Relaxed structures from a DFT study of S on Ge's site next to Si on Ge's site in Ge (Fd-3m); at the measured lattice

They can include metastable forms, forms that only their symmetry keeps from distorting, and reference structures, such as a clean host or a free molecule. Many lattices were held, and may come from another functional. Learned potentials proposed many of the starting structures, and made any amorphous part.

A supercell with the defect (214 Ge, 1 S and 1 Si atoms, charge +1, net moment 1 μB), relaxed in HSE06:
216
Lattice="-16.9712 0.0001 0 -0.0001 16.9732 0 0 0 -16.9735" pbc="T T T"
Ge -16.262 0.715 -16.267
Ge -10.606 0.705 -16.266
Ge -4.952 0.707 -16.267
Ge -13.438 3.539 -16.265
Ge -7.793 3.523 -16.262
Ge -2.128 3.533 -16.261
Ge -10.608 6.366 -16.267
Ge -13.419 9.197 -16.269
Ge -7.777 9.19 -16.262
Ge -10.6 12.025 -16.267
Ge -4.934 12.001 -16.264
Ge -16.204 12.113 -16.303
Ge -7.771 14.846 -16.267
Ge -13.419 14.87 -16.265
Ge -2.125 14.865 -16.28
Ge -4.98 6.334 -16.249
Ge -16.291 6.36 -16.247
Ge -2.2 9.101 -16.174
Ge -12.022 2.122 -14.856
Ge -6.37 2.115 -14.851
Ge -0.708 2.123 -14.851
Ge -9.199 4.946 -14.851
Ge -14.851 4.952 -14.851
Ge -14.884 10.57 -14.882
Ge -9.189 10.608 -14.853
Ge -12.021 13.436 -14.861
Ge -6.35 13.432 -14.86
Ge -0.752 13.426 -14.868
Ge -14.851 16.269 -14.859
Ge -9.19 16.262 -14.857
Ge -3.542 16.267 -14.854
Ge -3.545 4.938 -14.843
Ge -0.736 7.737 -14.809
Ge -12.018 7.776 -14.848
Ge -6.375 7.771 -14.843
Ge -3.567 10.578 -14.82
Ge -13.465 12.026 -13.466
Ge -16.261 14.832 -13.458
Ge -13.437 0.707 -13.438
Ge -7.783 0.7 -13.435
Ge -2.123 0.703 -13.44
Ge -16.268 3.535 -13.434
Ge -10.612 3.533 -13.435
Ge -4.959 3.523 -13.43
Ge -2.141 6.327 -13.4
Ge -13.439 6.364 -13.436
Ge -7.79 6.358 -13.43
Ge -16.29 9.175 -13.432
Ge -10.608 9.194 -13.438
Ge -4.981 9.177 -13.406
Ge -7.772 12.019 -13.44
Ge -2.139 11.997 -13.434
Ge -10.608 14.848 -13.44
Ge -4.95 14.848 -13.438
Ge -14.85 2.123 -12.027
Ge -9.193 2.121 -12.024
Ge -3.537 2.113 -12.019
Ge -6.368 4.948 -12.02
Ge -0.711 4.927 -12
Ge -12.024 4.95 -12.022
Ge -14.851 7.779 -12.024
Ge -9.2 7.779 -12.018
Ge -3.545 7.771 -12.011
Ge -12.037 10.608 -12.042
Ge -6.382 10.605 -12.005
Ge -0.71 10.606 -12.018
Ge -14.854 13.435 -12.027
Ge -9.188 13.435 -12.03
Ge -3.537 13.435 -12.026
Ge -12.018 16.268 -12.03
Ge -6.364 16.262 -12.024
Ge -0.71 16.254 -12.037
Ge -16.267 0.703 -10.618
Ge -10.607 0.707 -10.609
Ge -4.953 0.7 -10.605
Ge -13.439 3.535 -10.607
Ge -7.782 3.533 -10.605
Ge -2.128 3.519 -10.591
Ge -16.268 6.362 -10.607
Ge -10.612 6.362 -10.605
Ge -4.959 6.358 -10.596
Ge -13.438 9.193 -10.611
Ge -7.793 9.19 -10.595
Ge -2.128 9.189 -10.605
Ge -16.267 12.021 -10.609
Ge -10.612 12.021 -10.62
Ge -4.953 12.019 -10.608
Ge -7.779 14.847 -10.608
Ge -2.123 14.847 -10.612
Ge -13.434 14.852 -10.617
Ge -12.018 2.126 -9.198
Ge -6.363 2.121 -9.194
Ge -0.705 2.114 -9.186
Ge -3.537 4.947 -9.186
Ge -14.85 4.954 -9.195
Ge -9.193 4.952 -9.193
Ge -12.021 7.783 -9.194
Ge -6.371 7.779 -9.187
Ge -0.708 7.779 -9.195
Ge -14.847 10.611 -9.199
Ge -9.195 10.612 -9.187
Ge -3.536 10.609 -9.195
Ge -12.015 13.442 -9.204
Ge -6.361 13.437 -9.195
Ge -0.705 13.44 -9.199
Ge -14.845 16.273 -9.206
Ge -9.189 16.268 -9.198
Ge -3.533 16.263 -9.194
Ge -13.434 0.712 -7.785
Ge -7.778 0.707 -7.779
Ge -2.123 0.703 -7.775
Ge -16.267 3.546 -7.775
Ge -10.607 3.537 -7.779
Ge -4.953 3.533 -7.772
Ge -13.437 6.366 -7.779
Ge -7.783 6.363 -7.772
Ge -2.123 6.368 -7.775
Ge -16.262 9.195 -7.787
Ge -10.606 9.194 -7.778
Ge -4.952 9.195 -7.779
Ge -13.431 12.027 -7.789
Ge -7.763 12.02 -7.769
Ge -2.122 12.025 -7.785
Ge -4.95 14.849 -7.779
Ge -16.262 14.861 -7.793
Ge -10.601 14.852 -7.784
Ge -14.845 2.134 -6.372
Ge -9.189 2.126 -6.367
Ge -3.532 2.123 -6.362
Ge -12.017 4.957 -6.367
Ge -6.364 4.951 -6.361
Ge -0.71 4.965 -6.353
Ge -14.85 7.786 -6.368
Ge -9.19 7.785 -6.361
Ge -3.542 7.782 -6.366
Ge -12.01 10.621 -6.375
Ge -0.701 10.613 -6.379
Ge -9.18 13.442 -6.37
Ge -3.529 13.439 -6.367
Ge -14.837 13.457 -6.387
Ge -12.012 16.275 -6.374
Ge -6.358 16.269 -6.368
Ge -0.696 16.273 -6.372
Ge -6.339 10.61 -6.343
Ge -16.262 0.721 -4.96
Ge -10.601 0.712 -4.951
Ge -13.434 3.545 -4.952
Ge -13.418 9.193 -4.969
Ge -2.125 9.208 -4.964
Ge -16.262 12.046 -4.984
Ge -10.593 12.026 -4.958
Ge -13.428 14.862 -4.961
Ge -7.768 14.852 -4.951
Ge -2.124 14.865 -4.965
Ge -4.95 0.707 -4.948
Ge -7.779 3.536 -4.946
Ge -2.123 3.539 -4.946
Ge -16.26 6.386 -4.931
Ge -10.607 6.367 -4.947
Ge -4.95 6.366 -4.947
Ge -7.771 9.195 -4.945
Ge -4.911 12.025 -4.915
Ge -14.802 10.671 -3.592
Ge -11.996 13.457 -3.556
Ge -0.691 13.463 -3.562
Ge -14.837 16.288 -3.556
Ge -12.015 2.132 -3.541
Ge -6.361 2.123 -3.535
Ge -0.705 2.127 -3.539
Ge -14.854 4.955 -3.533
Ge -9.188 4.958 -3.534
Ge -3.537 4.953 -3.534
Ge -12.021 7.788 -3.535
Ge -6.35 7.788 -3.531
Ge -0.752 7.795 -3.524
Ge -9.185 10.612 -3.538
Ge -3.47 10.611 -3.479
Ge -6.355 13.434 -3.533
Ge -9.18 16.272 -3.541
Ge -3.529 16.267 -3.538
Ge -16.203 9.23 -2.213
Si -2.033 12.066 -2.165
Ge -13.431 0.717 -2.125
Ge -7.763 0.697 -2.119
Ge -2.122 0.713 -2.124
Ge -16.266 3.537 -2.12
Ge -10.611 3.548 -2.119
Ge -4.953 3.536 -2.117
Ge -13.465 6.394 -2.125
Ge -7.772 6.368 -2.118
Ge -2.139 6.361 -2.095
Ge -10.599 9.195 -2.124
Ge -4.934 9.192 -2.1
Ge -13.397 12.038 -2.137
Ge -7.773 12.021 -2.119
Ge -4.911 14.816 -2.124
Ge -16.262 14.885 -2.145
Ge -10.593 14.859 -2.125
S -0.561 10.849 -0.95
Ge -14.803 13.493 -0.769
Ge -14.847 2.127 -0.71
Ge -9.195 2.115 -0.711
Ge -3.536 2.123 -0.708
Ge -6.382 4.932 -0.703
Ge -0.71 4.946 -0.704
Ge -12.037 4.969 -0.706
Ge -3.567 7.748 -0.676
Ge -14.883 7.809 -0.669
Ge -9.19 7.781 -0.707
Ge -12.007 10.614 -0.713
Ge -6.361 10.606 -0.705
Ge -9.185 13.439 -0.711
Ge -3.471 13.381 -0.71
Ge -6.339 16.244 -0.708
Ge -12.011 16.276 -0.72
Ge -0.701 16.28 -0.712
